r²SCAN ΔSCF on r²SCAN+rVV10 geometries run on hydroxylated monoclinic HfO2(-111), with 2.3 terminal OH and 2.3 bridging OH per nm², N atom (in C8H25N4Sn; bonded to H, 2 C and Sn; donating an H bond to O) of reacted Sn(NMe2)4 (turned into C8H25N4Sn (with H from the slab, on Hf and O)), coverage 0.76 per nm² (remark: not checked against measurements; other products may be lower) finished: N 1s core-electron binding energy shift (ΔCEBE) relative to N attached to 2 C and one Sn in gaseous Sn(N(CH3)2)4 = 1.39 eV, initial-state shift ΔE_init(N 1s) relative to N bonded to 2 C and Sn in a free Sn(NMe2)4 molecule = 2.08 eV, final-state (screening) part of the N 1s shift (relative to N bonded to 2 C and Sn in gaseous Sn(NMe2)4) = -0.69 eV
HSE06 ΔSCF on r²SCAN geometries run on beta-Si₃N₄ (space group No. 176), B substitutional on Si (B_Si), charge -1, atom: N with 1 B at 1.62 Å and 2 Si at 1.72 Å, 1.6 Å from the defect (remark: such values missed their lab check) finished: N 1s core-level shift relative to the same site in the perfect crystal = -1.03 eV, ΔE_B(N 1s) relative to the perfect-crystal N site average = -0.93 eV
r²SCAN ΔSCF on r²SCAN+rVV10 geometries run on bare amorphous InGaZnO4, N atom (bonded to 2 C and Zr) of intact adsorbed ZrCp(NMe2)3, coverage 0.86 per nm² (remark: not checked against measurements; one small patch, and a learned potential made the glass; at best metastable, as a reacted form is lower) finished: N 1s core-level shift relative to N bonded to 2 C and Zr in gas-phase ZrCp(NMe2)3 = 0.44 eV, initial-state part of the N 1s shift (relative to N bonded to 2 C and Zr in gaseous ZrCp(NMe2)3) = 1.49 eV, final-state (screening) part of the N 1s shift (relative to N bonded to 2 C and Zr in gaseous ZrCp(NMe2)3) = -1.05 eV
PBEsol ΔSCF on r²SCAN geometries run on wurtzite AlN (space group P63mc), Mg on Al's site next to a vacancy of N, charge +2, atom: N with 3 Al at 1.83 to 1.88 Å and 1 Mg at 1.98 Å, 2.0 Å from the defect (remark: such values missed their lab check) finished: change in nitrogen 1s binding energy from its perfect-crystal value = 0.33 eV
PBEsol ΔSCF on r²SCAN geometries run on Si2N2O (space group Cmc21), N on O's site, charge -1, atom: N with 2 Si at 1.62 Å, part of the defect (remark: such values missed their lab check) finished: change in nitrogen 1s binding energy from its perfect-crystal value = -3.27 eV
HSE06 ΔSCF on r²SCAN+rVV10 geometries run on α-cristobalite SiO2(101) with 4.9 single silanols per nm², N atom (in C6H20InN3; bonded to H, 2 C and In; donating an H bond to O; one of 2 alike) of reacted In(NMe2)3 (turned into C6H20InN3 (with H2 from the slab, on O)), coverage 0.61 per nm² (remark: not checked against measurements; other products may be lower) finished: core-level N 1s binding-energy shift (relative to N bonded to 2 C and In in gaseous In(NMe2)3) = 2.95 eV
r²SCAN ΔSCF on r²SCAN+rVV10 geometries run on bare Ru(0001) slab, N atom (in C8H24N4Ta; bonded to 2 C and Ta) of the adsorbed product of the step Ta(NMe2)5 → Ta(NMe2)4* + NMe2*, coverage 0.99 × 10¹⁴ cm⁻² (remark: not checked against measurements; the product may have lower forms; the hole is probably overscreened in this small cell; a charge-transfer final state, so the main line may lie higher) finished: N 1s core-electron binding energy shift ΔCEBE relative to the mean over non-equivalent N atoms with 2 C and Ta as bonded neighbours in Ta(NMe2)5 vapour, after adding the work function of the surface without the adsorbate = 0.42 eV, final-state (screening) part of the N 1s shift (relative to N bonded to 2 C and Ta in gaseous Ta(NMe2)5, the mean over its unlike such atoms, after adding the adsorbate-free surface's work function) = -1.64 eV
HSE06 ΔSCF on r²SCAN+rVV10 geometries run on bare GaN(10-10), N atom (bonded to 2 H and C, and to Ga of the surface; donating an H bond to N) of intact adsorbed aniline, coverage 1.01 per nm² (remark: not checked against measurements) finished: N 1s core-electron binding energy shift ΔCEBE relative to N with 2 H and C as bonded neighbours in aniline vapour = 0.52 eV
HSE06 ΔSCF on r²SCAN geometries run on α-Al2O3 (space group R-3c), Cl on O's site next to N on O's site, charge 0, atom: N with 4 Al at 1.83 to 1.92 Å, part of the defect (remark: such values missed their lab check) finished: N 1s XPS chemical shift vs. N on the O site (q = -1) = 0.61 eV
HSE06 ΔSCF on r²SCAN+rVV10 geometries run on silicon (100) surface in the 2×1 reconstruction with one hydrogen atom bonded to each dimer atom, N atom (in C4H12NSi; bonded to 2 C and Si) of the adsorbed product of the step Si-H* + SiH2(NEt2)2 → Si-SiH2(NEt2)* + HNEt2, coverage 0.85 × 10¹⁴ cm⁻² (remark: not checked against measurements; the product may have lower forms) finished: core-level N 1s binding-energy shift (relative to N bonded to 2 C and Si in gaseous SiH2(NEt2)2) = -0.77 eV
PBEsol ΔSCF on r²SCAN+rVV10 geometries run on hydroxylated monoclinic ZrO2(-111), with 4.5 bridging OH per nm², N atom (in C7H12HfNO; bonded to 2 C and Hf, and to Zr of the surface) of the adsorbed product of the step O-Hf(C5H5)(NMe2)2* + H2O → O-Hf(C5H5)(NMe2)(OH)* + HNMe2 (earlier: HfCp(NMe2)3 binds at O-H and loses NMe2 as HNMe2), coverage 0.75 per nm² (remark: not checked against measurements; the product may have lower forms) finished: N 1s CLS (reference: N bonded to 2 C and 1 Hf in CpHf(NMe2)3 gas) = -0.11 eV